* MgO (space group Fm3̄m, No. 225), carbon replacing oxygen, 0 charge state, S = 1, nearly D3d: PBEsol on HSE06 geometries total spin population on the C atoms 1.36 electrons, total spin population on the Mg atoms 0.27 electrons, total spin population on the O atoms 0.37 electrons
* beta-Si₃N₄ (0001) (clean surface), C atom (bonded to H and 2 C, and to N of the surface; C-C 1.55 to 1.57 Å, C-surface N 1.49 Å) of intact adsorbed aniline, surface concentration Γ = 0.67 nm⁻²: r2SCAN ΔSCF on r2SCAN+rVV10 geometries (remark: not checked against measurements; the surface is metastable, as it has a lower form) core-level C 1s binding-energy shift (relative to C bonded to H and 2 C in gaseous aniline, 1.39 and 1.39 Å from its heavy neighbours) 2.03 eV, initial-state part of the C 1s shift (relative to C bonded to H and 2 C in gaseous aniline, 1.39 and 1.39 Å from its heavy neighbours) 3.09 eV, final-state (screening) part of the C 1s shift (relative to C bonded to H and 2 C in gaseous aniline, 1.39 and 1.39 Å from its heavy neighbours) -1.06 eV